Simulation summary

When the (110) surface of TiTaNiAu in P4mm (4.5 Å film) is calculated with HISS, the calculated energy band gap is 0.00 eV.